Calculated properties

GGA-PBEsol run on Nb4CrCN4 in I4mm finished: density = 7.914 g/cm3, mean nearest-neighbour distance = 2.105 Å, lattice parameter along the a axis = 3.082 Å, c = 21.72 Å, ⟨dNN⟩ (Nb site, 6-fold coordination) = 2.185 Å